We ran r²SCAN on WMnB in #62 and found that its Mn-site μ_spin magnitude (incl. SOC) is 1.91 Bohr magnetons and its total ms (with SOC) is 1.90 μB per formula unit.